Calculations on the surface step [AlH2(Me-amd)]_ads → [AlH2]_ads + [Me-amd]_ads on the Ir(111) facet (Me-amd: N,N'-dimethylacetamidinate) with RPBE//rev-vdW-DF2 yield a transition-state level on the energy profile, with the gas-phase reactant as zero of -1.60 eV.
With RPBE ΔSCF on r2SCAN+rVV10 geometries, we obtain for a surface Si atom (bonded to 4 Ni and Si, and to F and W of the adsorbate; 0.2 Å above the adsorbate-free surface's top heavy atom) beside intact adsorbed WF6 on bare NiSi(010), in the setting Pnma, whose b is the shortest axis (coverage 0.89 per nm²) (remark: its lab check passed, but had no case like this; the thin slab distorts; the surface is metastable, as it has a lower form; partly dissociated, with a bond stretched by over 18%; at best metastable, as a reacted form is lower) a Si 2p3/2 binding energy (referenced to the Fermi level, calibrated to one measured line) of 99.95 eV and a ΔBE(Si 2p3/2) vs. the substrate peak of 0.28 eV.